DFT results

When a Pca2_1 Hf0.5Zr0.5O2 (111) slab in vacuum (8 cation layers) (polar c axis, alternating Hf/Zr planes, 1 × (F⁻ added to the positive face, O → F on the negative face) per 45 Å² surface cell) is calculated with r2SCAN+rVV10 (remark: not checked against measurements), the surface stress along the 7.14 Å cell edge (tensile positive) is 4.72 N/m, the diagonal component of the surface stress tensor perpendicular to the 7.14 Å lattice vector (tension taken as positive) is 3.19 N/m and the magnitude of the surface shear stress along the 7.14 Å cell edge is 0.18 N/m.